formula  space group  case  functional  remark  result
Li2Gd2Si3  Cmcm  -  PBE+U  -  largest local spin magnetic moment μ_spin 6.940 μB
Ba₂O₉SrTi₃  Cmmm, no. 65  [100] axis strained uniaxially by -1.6%  DFT (PBEsol)  doubtful  reciprocal of the direction-averaged inverse hole effective mass 1.109 m0